Computed values

An In atom (neighbours O at 2.09, 2.18, 2.21, 2.34 and 2.43 Å; H at 1.74 Å; nearest metal Ga at 3.11 Å; 1.74 Å from the defect) at interstitial H (charge -1; as H on metal; nearest metals In at 1.7 Å, In at 2.1 Å, In at 2.9 Å, Ga at 3.0 Å and In at 3.6 Å) in amorphous In-Ga oxide (In:Ga = 3:1) was studied in LAK on r²SCAN geometries (remark: such values missed their lab check, which had only other elements; a learned potential made the glass; usually not the lowest form at this charge; includes a lasting rearrangement of the glass), where its ¹¹⁵In NQCC (C_Q) equals -238 MHz and its quadrupolar asymmetry equals 0.34.